HSE06 hybrid DFT predicts that Cs2Na2Mg4SbAs3 (space group I4mm) has a calculated Eg of 1.48 eV.
RS-DDH predicts that CaHN (space group Ama2) has a calculated Eg of 4.23 eV.